DFT results

Cu substituting for Zn in TaRh2Zn (I4/mmm) (1 in 8) was studied in DFT (r2SCAN), where its lattice constant a equals 4.099 Å, its lattice constant c equals 6.885 Å, its mean distance from the doped site to its 12 nearest neighbours equals 2.739 Å and its change in volume per atom equals -0.304 %. Within DFT (r2SCAN), Hf4IrAu (P4/mmm) is found to have a lattice constant a of 3.240 Å and a lattice constant c of 11.16 Å. Within r2SCAN+rVV10, a Co substitutional on Sn (6-fold site) in monoclinic Sn$_{3}$O$_{4}$ (P2$_{1}$/c) (substituted fraction x = 1/12) is found to have a lattice constant a of 7.889 Å, a lattice constant b of 4.733 Å, a lattice constant c of 5.770 Å, a mean distance from the doped site to its 6 nearest neighbours of 2.013 Å and a change in volume per atom of -4.950 %. Within DFT (r2SCAN), monoclinic Sr$_{3}$Ag$_{8}$In$_{3}$ (C2/m) is found to have a lattice constant a of 10.93 Å, a lattice constant b of 14.22 Å and a lattice constant c of 4.793 Å.